DFT results

With r²SCAN, we obtain for monoclinic ordered Ta$_{0.5}$Nb$_{0.5}$Si$_{2}$ [C2/m, No. 12] a 5d orbital population per Ta atom (occupied states) of 4.3, an occupied Ta 5d band centre relative to E$_{F}$ of -2.42 eV, a 4d orbital population per Nb atom (occupied states) of 4.6, an occupied Nb 4d band centre relative to E$_{F}$ of -2.33 eV, a 3p orbital population per Si atom (occupied states) of 2.7 and an occupied Si 3p band centre relative to E$_{F}$ of -3.66 eV.
Calculations on orthorhombic CuMnSn$_{2}$Se$_{5}$ (copper manganese tin selenide) [Cmc2$_{1}$, No. 36] with r²SCAN yield a 3d orbital population per Cu atom (occupied states) of 9.6, an occupied Cu 3d band centre relative to E$_{F}$ of -2.35 eV, a 3d orbital population per Mn atom (occupied states) of 5.3, an occupied Mn 3d band centre relative to E$_{F}$ of -3.38 eV, a 5s orbital population per Sn atom (occupied states) of 1.7 and an occupied Sn 5s band centre relative to E$_{F}$ of -6.25 eV.
Calculations on hexagonal Ni$_{3}$Rh$_{3}$Cu intermetallic [P6$_{3}$/m, No. 176] with r²SCAN yield a 3d orbital population per Ni atom (occupied states) of 8.7, an occupied Ni 3d band centre relative to E$_{F}$ of -2.30 eV, a 4d orbital population per Rh atom (occupied states) of 8.3, an occupied Rh 4d band centre relative to E$_{F}$ of -3.06 eV, a 3d orbital population per Cu atom (occupied states) of 9.7 and an occupied Cu 3d band centre relative to E$_{F}$ of -2.99 eV.
Calculations on Ti3CP [Cmcm] with r²SCAN yield a 3d orbital population per Ti atom (occupied states) of 2.9, an occupied Ti 3d band centre relative to E$_{F}$ of -2.20 eV, a 2p orbital population per C atom (occupied states) of 3.4, an occupied C 2p band centre relative to E$_{F}$ of -3.41 eV, a 3p orbital population per P atom (occupied states) of 3.9 and an occupied P 3p band centre relative to E$_{F}$ of -4.15 eV.
Calculations on calcite-type scandium borate with r²SCAN yield a 3d orbital population per Sc atom (occupied states) of 1.1, a centroid of the occupied Sc 3d PDOS (E$_{VBM}$ = 0) of -2.93 eV, a 2p orbital population per B atom (occupied states) of 1.0, a centroid of the occupied B 2p PDOS (E$_{VBM}$ = 0) of -4.31 eV, a 2p orbital population per O atom (occupied states) of 5.0 and a centroid of the occupied O 2p PDOS (E$_{VBM}$ = 0) of -2.56 eV.
Calculations on epsilon-diiron nitride with r²SCAN yield a 3d orbital population per Fe atom (occupied states) of 6.5, an occupied Fe 3d band centre relative to E$_{F}$ of -3.45 eV, a 2p orbital population per N atom (occupied states) of 4.4 and an occupied N 2p band centre relative to E$_{F}$ of -6.59 eV.
Calculations on tetragonal ThGeS [I4/mmm, No. 139] with r²SCAN yield a 6d orbital population per Th atom (occupied states) of 2.5, a 5f orbital population per Th atom (occupied states) of 0.6, an occupied Th 5f band centre relative to E$_{F}$ of -2.47 eV, a 4s orbital population per Ge atom (occupied states) of 1.4, an occupied Ge 4s band centre relative to E$_{F}$ of -8.10 eV and a 4p orbital population per Ge atom (occupied states) of 2.6.
Calculations on rhombohedral K$_{2}$CoBr$_{6}$ (potassium cobalt bromide) [R-3m, No. 166] with r2SCAN+U+rVV10 yield a 3p orbital population per K atom (occupied states) of 6.0, an occupied K 3p band centre relative to E$_{F}$ of -12.32 eV, a 3d orbital population per Co atom (occupied states) of 7.3, an occupied Co 3d band centre relative to E$_{F}$ of -3.65 eV, a 4p orbital population per Br atom (occupied states) of 5.4 and an occupied Br 4p band centre relative to E$_{F}$ of -1.72 eV.